Calculated properties

Compound	Functional	Remark	Density of states within about 0.2 eV of the Fermi level [states/eV per atom]
A15 V<sub>3</sub>Sb	GGA-PBEsol	doubtful	0.564